* Cd2ZnSeTe2 [P3m1]: PBEsol Debye temperature Θ_D from the average sound velocity 184.2 K
* Ga₅PAs₄ [I4̄m2, tetragonal]: PBEsol (remark: doubtful) static k value 15
* chromous sulfide (CrS) [P6₃/mmc, hexagonal], fixed CrSe cell: HSE06 average DOS within approximately ±0.2 eV of the Fermi level 0.297 states/eV per atom, spin polarization ratio near the Fermi energy 100 %, largest atomic spin magnetic moment 3.931 Bohr magnetons [experiment: unstrained CrS (C2/c): ordered moment = 3.4 μB (for Cr, 77 K)]
* MgCd2STe2 [P3m1]: LDA direction-averaged hole mass m_h (harmonic mean) 0.198 m_0
* MgLu2GeO6 [R3], on the lattice of MgIn2GeO6: B3PW91 calculated smallest direct gap 6.484 eV
* MgZnTe₂ [I4̄2d, tetragonal]: HSE06 calculated smallest direct gap 2.696 eV
* H₃SBr [R3m, rhombohedral], ε_[11̄00] = +1.5%, uniaxial: HSE06+D3 lattice parameter along the a axis 5.548 Å, lattice parameter c 8.954 Å, ρ 2.420 g/cm³, average nearest-neighbor distance ⟨d_NN⟩ 1.554 Å, shortest center-to-vertex distance in the H coordination polyhedron 1.382 Å, maximum first-shell bond length around hydrogen 1.385 Å
* Cs₃Bi₃Te₂SSe₃ [Cm, monoclinic]: HSE06 (remark: without LO-TO splitting) ω_max(Γ) 226 cm⁻¹
* AcLaTl₂Se₂S₂ [P2/m, monoclinic], +1.5% [010]/[100] shear strain: r²SCAN ΔE vs. the undeformed cell 0.550 meV atom⁻¹, shear stress component 0.367 GPa
* CdMg₃S₄ [Pmm2, orthorhombic]: HSE12 calculated band-gap energy 4.0 eV
* Ti₄RuPd [P4/mmm, tetragonal]: r²SCAN atomic volume 15 Å³/atom
* Y2Sc3In2N7 [R3m], -1.5% biaxial strain in the (0001) plane: vdW-DF3-opt2 calculated smallest direct gap 1.072 eV
* SrRuHgH6 [R3m]: r2SCAN+D3(BJ)+SOC atomic volume 11 Å³/atom
* fcc iridium, +1.6% isotropic strain within the (111) plane: PET-OMAD-S (machine-learned potential) ΔE vs. the undeformed cell 17.81 meV atom⁻¹, average in-plane normal stress (+ tensile, − compressive) 11.86 GPa
* Sc₃Cu₂Zn [P4/mmm, tetragonal], ε_[110] = -1%, uniaxial: MACE-MPA-0 (machine-learned potential) (remark: without LO-TO splitting) ω_max(Γ) 166 cm⁻¹
* AISe (AgInSe₂) [R3̄m, rhombohedral], uniaxially strained by +1.5% along [11̄00], zero transverse strain: PBEsol lowest ω_opt(Γ) (< 0 if imaginary) 40.15 cm⁻¹
* Ca₄CoCuAg₂N₂ [I4/mmm, tetragonal]: r2SCAN+rVV10 atomic volume 18 Å³/atom
* Ba2CuZn [R3m], at 4.5 GPa: PBEsol atomic volume 26 Å³/atom
* barium fluosilicate (BaSiF₆) [Fm3̄m, cubic], +1.5% isotropic strain within the (001) plane: HSE06+BSE binding energy E_b of the lowest-energy direct exciton 2.086 eV, index of refraction at 589 nm (excitons included) 1.378
* K₃Na₆As₂P [Immm, orthorhombic], -3% isotropic strain within the (010) plane: HSE06 (remark: without LO-TO splitting) ω_max(Γ) 212 cm⁻¹
* In₂GaAl₂As₅ [I4̄m2, tetragonal], fixed In₂GaAl₂P₅ cell: PBEsol (remark: doubtful) ⟨ε_∞⟩ 11.02, polarization-averaged long-wavelength refractive index 3.320
* indium orthovanadate (InVO₄) [I4₁/a, tetragonal], fixed ScVO₄ cell: PBEsol static k value 21
* TiNb₂RuN₂ [Imm2, orthorhombic]: PBEsol atomic volume 12 Å³/atom
* KAg2BiCl6 [R-3]: HSE06 calculated smallest direct gap 4.528 eV
* MgPt₄AgSb [P4/mmm, tetragonal]: HSE06 bulk modulus K 165 GPa
* In₃Ga₅Se₅S₃ [P3m1, trigonal]: rVV10 bulk modulus K 31 GPa
* TaPd [P4/nmm, tetragonal], +3% isotropic strain within the (001) plane: r²SCAN lowest ω_opt(Γ) (< 0 if imaginary) 126.2 cm⁻¹
* Ag2CdGeS4 [I-4]: HSE06 lattice parameter along the a axis 5.819 Å, lattice parameter c 11.02 Å, ρ 4.709 g/cm³, average nearest-neighbor distance ⟨d_NN⟩ 2.357 Å, shortest center-to-vertex distance in the Ag coordination polyhedron 2.553 Å, maximum first-shell bond length around silver 2.609 Å [experiment: Ag2CdGeS4 (orthorhombic, Pmn2_1, Pmn21): density = 4.8334 g/cm³ (X-ray density)]
* YV₂Sn₂ [I4/mmm, tetragonal]: HSE06 atomic volume 20 Å³/atom
* Ba2AlNbO6 [P4/mmm]: optB86b-vdW calculated band-gap energy 0.5 eV
* AuCd [R3̄m, rhombohedral], fixed AuAg cell: PBEsol average DOS within approximately ±0.2 eV of the Fermi level 0.275 states/eV per atom, Fermi-surface average of v_F 12.35 10⁵ m/s
* CuAlSSe [Cc, monoclinic]: mTASK average electron effective mass 0.39 m_0